According to MS2, Sr3WO6 in C2/m ((010) in-plane biaxial strain of -1%) has a calculated minimum direct band gap of 3.393 eV.